First-principles data

GGA-PBEsol gives Ca,Ta-codoped polar orthorhombic ZrO<sub>2</sub> (Pca2₁) with 3.12% Ca and 6.25% Ta on the cation sites (fully relaxed (zero stress), one Zr<sub>29</sub>Ta<sub>2</sub>CaO<sub>64</sub> SQS realization, single ferroelectric domain, Voigt axes 1 ∥ long lattice vector and 3 ∥ P counted from fluorite) (remark: not checked against measurements) an e<sub>33</sub> of -1.50 C/m², an e<sub>31</sub> of -1.64 C/m², an e<sub>32</sub> of -1.74 C/m², an e<sub>15</sub> of -0.24 C/m² and an e<sub>24</sub> of 0.80 C/m².
HSE06 hybrid DFT gives HfO<sub>2</sub> (polar orthorhombic, No. 29) doped with Sc on 6.25% of cation sites and F on 3.12% of anion sites (fully relaxed (zero stress), one Hf<sub>30</sub>Sc<sub>2</sub>O<sub>62</sub>F<sub>2</sub> SQS realization, single ferroelectric domain, Voigt axes 1 ∥ long lattice vector and 3 ∥ P counted from fluorite) (remark: not checked against measurements) an e<sub>33</sub> of -1.22 C/m², an e<sub>31</sub> of -1.85 C/m², an e<sub>32</sub> of -1.40 C/m², an e<sub>15</sub> of -0.33 C/m² and an e<sub>24</sub> of 0.47 C/m².
r2SCAN meta-GGA gives Al,Ta-codoped polar orthorhombic ZrO<sub>2</sub> (Pca2₁) with 3.12% Al and 3.12% Ta on the cation sites (fully relaxed (zero stress), one Zr<sub>30</sub>AlTaO<sub>64</sub> SQS realization, single ferroelectric domain, Voigt axes 1 ∥ long lattice vector and 3 ∥ P counted from fluorite) (remark: not checked against measurements) an e<sub>33</sub> of -1.64 C/m², an e<sub>31</sub> of -2.46 C/m², an e<sub>32</sub> of -2.06 C/m², an e<sub>15</sub> of -0.40 C/m² and an e<sub>24</sub> of 0.83 C/m².
HSE06 hybrid DFT predicts that Zn/Ti co-substituted wurtzite GaN with cation-site fractions of 16.7% Zn and 16.7% Ti (zero stress, one Ga<sub>32</sub>Zn<sub>8</sub>Ti<sub>8</sub>N<sub>48</sub> special quasirandom structure (SQS), single-domain) (remark: not checked against measurements) has an e<sub>33</sub> of 0.88 C/m², an e<sub>31</sub> of -0.37 C/m², an e<sub>15</sub> of -0.19 C/m² and an e<sub>31</sub>,eff of a substrate-clamped thin film of -0.67 C/m².
r2SCAN+rVV10 predicts that vacancy-compensated Tb-doped Pca2₁ ZrO<sub>2</sub>, Tb on 6.25% of cation sites and vacancies on 1.56% of O sites (fully relaxed (zero stress), one Zr<sub>30</sub>Tb<sub>2</sub>O<sub>63</sub> SQS realization, single ferroelectric domain, Voigt axes 1 ∥ long lattice vector and 3 ∥ P counted from fluorite) (remark: not checked against measurements) has an e<sub>33</sub> of -1.24 C/m², an e<sub>31</sub> of -0.81 C/m², an e<sub>32</sub> of -1.68 C/m², an e<sub>15</sub> of -0.04 C/m² and an e<sub>24</sub> of 0.83 C/m².
r2SCAN meta-GGA predicts that polar orthorhombic (Pca21) Hf0.5Zr0.5O2 with La on 6.25% of the cation sites, Ti on 3.12% of the cation sites and compensating vacancies on 1.56% of the O sites (stress-free, one quasi-random Zr15Hf14La2TiO63 cell, single domain, axis 1 the long one and 3 along the polarization as counted from fluorite) (remark: not checked against measurements) has an e<sub>33</sub> of -1.57 C/m², an e<sub>31</sub> of -2.30 C/m², an e<sub>32</sub> of -1.86 C/m², an e<sub>15</sub> of -0.44 C/m² and an e<sub>24</sub> of 0.61 C/m².
GGA-PBEsol predicts that polar Pca2₁ orthorhombic ZrO<sub>2</sub> (stress-free, single domain, axis 1 the long one and 3 along the polarization as counted from fluorite) (remark: not checked against measurements) has an e<sub>33</sub> of -1.56 C/m², an e<sub>31</sub> of -1.57 C/m², an e<sub>32</sub> of -1.80 C/m², an e<sub>15</sub> of -0.26 C/m² and an e<sub>24</sub> of 0.78 C/m².
r2SCAN meta-GGA gives Zn/Si co-substituted wurtzite GaN with cation-site fractions of 16.7% Zn and 16.7% Si (zero stress, one Ga<sub>32</sub>Zn<sub>8</sub>Si<sub>8</sub>N<sub>48</sub> special quasirandom structure (SQS), single-domain) (remark: not checked against measurements) an e<sub>33</sub> of 0.67 C/m², an e<sub>31</sub> of -0.38 C/m², an e<sub>15</sub> of -0.27 C/m² and an e<sub>31</sub>,eff of a substrate-clamped thin film of -0.55 C/m².